DFT results

Within r2SCAN+rVV10, a Cl atom (bonded to Si, and to Ru of the surface) of intact adsorbed SiCl2 on Ru(0001)-(2×2) with 0.25 ML of O in hcp sites (coverage 0.99 per nm²) (remark: a bond of the surface opens) is found to have a chlorine–silicon bond length of 2.22 Å, a r(Cl_ads–Ru_surf) of 2.55 Å and a height z (z = 0 at the top heavy atom of the adsorbate-free surface) of 1.3 Å.
Within r2SCAN+rVV10, a Cl atom (bonded to Si of the surface; one of 2 alike) of reacted Cl2 (split into 2 × Cl (on Si)) on (OH + H)/Si(100)-(2×1) (one pair per dimer, all OH on one side of the row) (coverage 0.85 per nm²) (remark: other products may be lower) is found to have a r(Cl_ads–Si_surf) of 2.08 Å and a height z (z = 0 at the top heavy atom of the adsorbate-free surface) of -0.1 Å.
A Cl atom (bonded to Si; one of 3 alike) of gaseous trichloro(propyl)silane (Si(nPr)Cl3) (isolated molecule) was studied in r2SCAN+rVV10, where its chlorine–silicon bond length equals 2.04 Å.
Within r2SCAN+rVV10, a Cl atom (bonded to Si; accepting 2 H bonds from O; one of 2 alike) of intact adsorbed SiH2Cl2 on hydroxyl-covered (0001) face of alpha-Al2O3 bearing 15.3 bridged OH groups per square nanometre (coverage 0.73 per nm²) (remark: a bond of the surface opens) is found to have a chlorine–silicon bond length of 2.30 Å, a closest H···acceptor contact distance in hydrogen bonds received from O–H groups of 2.15 Å and a height z (z = 0 at the top heavy atom of the adsorbate-free surface) of 2.7 Å.
A Cl atom (in Cl2HSi; bonded to Si; one of 2 alike) of reacted SiHCl3 (split into Cl2HSi (on Ge) and Cl (on Ge)) on bare Ge(100), with buckled dimers (p(2×2)) (coverage 0.78 per nm²) was studied in r2SCAN+rVV10 (remark: other products may be lower), where its chlorine–silicon bond length equals 2.07 Å and its height z (z = 0 at the top heavy atom of the adsorbate-free surface) equals 1.5 Å.
Within r2SCAN+rVV10, a Cl atom (bonded to Si, and to Rh of the surface) of intact adsorbed SiCl2 on bare Rh(111) surface (coverage 1.01 per nm²) (remark: at best metastable, as a reacted form is lower) is found to have a chlorine–silicon bond length of 2.18 Å, a r(Cl_ads–Rh_surf) of 2.50 Å and a height z (z = 0 at the top heavy atom of the adsorbate-free surface) of 2.6 Å.
A Cl atom (in Cl2Si; bonded to Si; one of 2 alike) of reacted SiHCl3 (split into Cl2Si (on Ru), H (on Ru) and Cl (on Al and Ru)) on bare RuAl(110) (coverage 1.00 per nm²) was studied in r2SCAN+rVV10 (remark: other products may be lower), where its chlorine–silicon bond length equals 2.10 Å and its height z (z = 0 at the top heavy atom of the adsorbate-free surface) equals 3.3 Å.
Within r2SCAN+rVV10, a Cl atom (bonded to Si; one of 5 alike) of intact adsorbed Si2Cl6 on bare NiSi(010), in the setting Pnma, whose b is the shortest axis (coverage 0.89 per nm²) (remark: the thin slab distorts; the surface is metastable, as it has a lower form; at best metastable, as a reacted form is lower) is found to have a chlorine–silicon bond length of 2.03 Å and a height z (z = 0 at the top heavy atom of the adsorbate-free surface) of 5.5 Å.
Within r2SCAN+rVV10, a Cl atom (in Cl2Si; bonded to Si; one of 2 alike) of the adsorbed product of the step N-SiCl3* + H → N-SiCl2* + HCl (earlier: SiCl4 binds at N-H and loses Cl as HCl) on β-Si3N4(0001) slab terminated by 6.0 NH2 and 6.0 NH per square nanometer of surface (coverage 0.67 per nm²) (remark: the product may have lower forms) is found to have a chlorine–silicon bond length of 2.07 Å and a height z (z = 0 at the top heavy atom of the adsorbate-free surface) of 2.6 Å.
A Cl atom (in Cl3Si; bonded to Si; one of 3 alike) of reacted SiCl4 (split into Cl3Si (on O) and Cl (on Mo)) on Mo(110), with half a layer of O in threefold hollows (2×1) (coverage 0.89 per nm²) was studied in r2SCAN+rVV10 (remark: other products may be lower), where its chlorine–silicon bond length equals 2.02 Å and its height z (z = 0 at the top heavy atom of the adsorbate-free surface) equals 2.6 Å.
A Cl atom (in CH3Cl2Si; bonded to Si) of reacted SiMeCl3 (split into CH3Cl2Si (on Ir and O) and Cl (on Ir)) on Ir(111)-(2×2) with 0.25 ML of O in fcc sites (coverage 0.98 per nm²) was studied in r2SCAN+rVV10 (remark: other products may be lower), where its chlorine–silicon bond length equals 2.04 Å and its height z (z = 0 at the top heavy atom of the adsorbate-free surface) equals 3.5 Å.
Within r2SCAN+rVV10, a Cl atom (in Cl3Si; bonded to Si; accepting an H bond from O; one of 3 alike) of reacted SiCl4 (split into Cl3Si (on O) and Cl (on Si)) on dried non-crystalline SiO2 with strained, surface-exposed Si and free OH at an areal density of 1.4 nm⁻² (coverage 0.69 per nm²) (remark: one small patch, and a learned potential made the glass; the surface is metastable, as it has a lower form; other products may be lower) is found to have a chlorine–silicon bond length of 2.03 Å, a H···A hydrogen-bond length (accepted from O) of 2.53 Å and a height z (z = 0 at the top heavy atom of the adsorbate-free surface) of 1.2 Å.
A Cl atom (in Cl5Si2; bonded to Si; one of 5 alike) of the adsorbed product of the step O-H* + Si2Cl6 → O-Si(SiCl3)Cl2* + HCl (SiCl3 = trichlorosilyl) on amorphous InGaZnO4 with 6.9 OH per nm² (coverage 0.86 per nm²) was studied in r2SCAN+rVV10 (remark: one small patch, and a learned potential made the glass; the surface is metastable, as it has a lower form; the product may have lower forms), where its chlorine–silicon bond length equals 2.04 Å and its height z (z = 0 at the top heavy atom of the adsorbate-free surface) equals 1.7 Å.
Within r2SCAN+rVV10, a Cl atom (bonded to Si and Co of the surface) of reacted MoCl5 (split into Cl3Mo (on Co and Si), Cl (on Co and Si) and Cl (on Si)) on bare CoSi2(111) slab whose topmost trilayer is Si–Co–Si (coverage 0.91 per nm²) (remark: other products may be lower) is found to have a r(Cl_ads–Si_surf) of 2.11 Å, a r(Cl_ads–Co_surf) of 2.50 Å and a height z (z = 0 at the top heavy atom of the adsorbate-free surface) of 1.7 Å.
Within r2SCAN+rVV10, a Cl atom (in Cl2HSi; bonded to Si; one of 2 alike) of reacted SiHCl3 (split into Cl2HSi (on Cu) and Cl (on Cu)) on bare Cu(111) surface (coverage 1.14 per nm²) (remark: other products may be lower) is found to have a chlorine–silicon bond length of 2.06 Å and a height z (z = 0 at the top heavy atom of the adsorbate-free surface) of 3.4 Å.
Within r2SCAN+rVV10, a Cl atom (bonded to Si, and to Ti of the surface) of intact adsorbed SiMe3Cl on bare TiN(100) (coverage 0.86 per nm²) (remark: at best metastable, as a reacted form is lower) is found to have a chlorine–silicon bond length of 2.11 Å, a r(Cl_ads–Ti_surf) of 2.80 Å and a height z (z = 0 at the top heavy atom of the adsorbate-free surface) of 2.7 Å.